Simulation summary

LaCo2SnSi in I4mm | DFT (PBEsol) | lowest optical phonon frequency at Γ (imaginary shown as negative): 126.5 cm^-1
YFCl2 in P63/mmc, #194, in the unit cell of YFBr2 | vdW-DF3-opt1 | lowest optical phonon frequency at Γ (imaginary shown as negative): 12.34 cm^-1
Y2CuAu in Fm-3m, #225 | PET-OMat-S (machine-learned potential) | lowest optical phonon frequency at Γ (imaginary shown as negative): 56.79 cm^-1
CsZnAs in C2/m, #12, external pressure of 4 GPa | r2SCAN meta-GGA | lowest optical phonon frequency at Γ (imaginary shown as negative): 47.49 cm^-1 | average high-frequency dielectric constant: 6.952 | n_∞ (orientational average): 2.637
HfZrTiS6 in P312, #149 | rVV10 | lowest optical phonon frequency at Γ (imaginary shown as negative): 54.22 cm^-1
MgLi2SiSe4 in I-42m, #121 | PET-OMAD-S (machine-learned potential) | lowest optical phonon frequency at Γ (imaginary shown as negative): 66.73 cm^-1
Ta2MoCN2 in Ama2, #40 | DFT (PBEsol) | lowest optical phonon frequency at Γ (imaginary shown as negative): 134.5 cm^-1 | electron-phonon interaction constant lambda: 0.168 | mean free path of electrons at 300 K: 15.85 nm
TaGeP in P4/nmm | r2SCAN meta-GGA | lowest optical phonon frequency at Γ (imaginary shown as negative): 89.06 cm^-1